Simulation summary

## 4H-SiC (space group P63mc), W on Si's site, 4H polytype, quasi-cubic (k) Si site, charge +2
HSE06 (partly with r²SCAN force constants) + T-matrix results
remark: not checked against measurements; the defect's scattering is probably a little low; a weak resonance can come from the cell's size; from a small supercell, whose images affect the defect strongly
resonance frequency for phonon scattering: 3.7 THz